Calculated properties

compound & symmetry & method & result \\
\hline
Al2CrO5 & C2/c & r2SCAN+U & phonon cutoff frequency 842 1/cm; highest zone-centre LO frequency 837 1/cm; mean vibrational frequency 469 1/cm; Debye temperature θD from the average phonon frequency 900 K; largest phonon band gap 0 1/cm; E_ZPE 87.3 meV/atom \\
YAuGe & P63mc & r2SCAN & Y phonon band center 134 1/cm; Au phonon band center 78 1/cm; Ge phonon band center 162 1/cm \\